First-principles data

Formula	Space group	System	measured	Functional	Remark	Result
tantalum selenide TaSe₂	Cmce	sheet, 3 layers	bulk TaSe2 (phase not stated): band gap = 0 eV (a metal, no gap)	HSEsol+SOC	-	calculated E_gap 0.00 eV
cobalt nickel tin antimonide CoNiSnSb	Pmma	-	-	DFT (PBEsol)	-	speed of sound (shear waves, polycrystal) 2.708 km/s; Debye characteristic temperature from elastic data 353.4 K
Ga8Te5S3	P3m1	Sb substituting for S (site 2 of 3), 1 in 9	-	r2SCAN+D3(BJ)	doubtful	net μ_spin per cell 0.125 μB; maximum local spin moment 0.035 μB
hafnium titanium molybdenum silicide HfTi₄MoSi₄	P4/m	-	-	mBEEF	-	N(E) within ~0.4 eV of E_F 0.496 states/eV per atom; Hf₅MoSi₄–Ti₅MoSi₄ mixing energy (P4/m endmembers as reference) 29.57 meV/atom
TiMnIrSn intermetallic	F4̄3m	(110)-oriented surface, 8.7 Å film	-	r2SCAN meta-GGA	doubtful	total magnetic moment per atom 1.00 μ_B/atom
BaSr intermetallic	-	(001) film, about 10 Å thick, with La for the outermost Ba	-	HSE06 hybrid DFT	-	calculated E_gap 0.00 eV
barium tantalum oxide Ba₂Ta₂O₇	C2/m	(110)-oriented surface, 6.2 Å film	-	r2SCAN meta-GGA	-	γ_surf 0.51 J/m2
In₂PAs	Cm	(010)-oriented surface, 4.2 Å film	-	DFT-LDA	-	EA 3.68 eV